Computed values

Compound, Symmetry, Method, Result
yttrium nickel antimonide (YNiSb2), P4/nmm, DFT (r2SCAN), incompressibility 80 GPa
Mn6RuOs intermetallic, R-3m, DFT (r2SCAN), D_calc 9.21 g/cc; E_coh per atom 4.30 eV/atom; N(E_F) 0.59 per eV per atom
Sc2AlSi2, P4/mbm, DFT (PBE), cell volume per atom 17.4 Å³ per atom
Te2BrCl, C2/m, hybrid DFT (HSE06), computed smallest direct gap 1.55 eV
Be13Sb, Fm-3c, r2SCAN+rVV10, computed band gap E_g 0.00 eV
aragonite-type lanthanum borate, -, DFT (r2SCAN), E_f -3.34 eV/atom
Mn2OS, I-42d, DFT (PBE), net magnetization 0.00 μB per atom
LaUO4, I41/amd, DFT (r2SCAN), net magnetization 0.17 μB per atom